First-principles data

With r2SCAN meta-GGA, we obtain for the (31-1) Ta6NbW3 surface [P2_1/m] an E_vac − EF of 4.82 eV.

With r2SCAN meta-GGA, we obtain for the (210) TcSi surface [P2_13] an E_vac − EF of 4.41 eV.

Calculations on the (0001) surface of BaGa [R-3m] with r2SCAN meta-GGA yield an E_vac − EF of 2.80 eV.

With r2SCAN meta-GGA, we obtain for the (211) surface of CaPd2Si [Pnma] an E_vac − EF of 3.77 eV.